Formula, Case, Method, Remark, log10(R_Ru(0001)/R_SiOCH) for uptake at 150 °C, log10(R_Ru(0001)/R_SiOCH) for uptake at 250 °C, log10(R_Ru(0001)/R_SiOCH) for uptake at 350 °C
"bare Ru(0001) vs. methylated a-SiO2 as a SiOCH model (2.8 nm⁻² Si-CH3, 1.4 nm⁻² OH)", "initial uptake of tricarbonyl(1,3-cyclohexadiene)ruthenium after the inhibitor acetic acid (100 Pa; a full layer wherever it stays), precursor partial pressure 10 Pa", transition-state theory on r²SCAN+rVV10 (no better than guessing on published processes), "this method missed its lab check on sticking probabilities; first steps on ideal surfaces, not a film's selectivity; one patch of a glass that a learned potential made; the slab may have a lower form; this approach missed its lab check on selectivity; uptake on Ru(0001) is rough; uptake on SiOCH may be too high", -14.2, -12.1, -10.7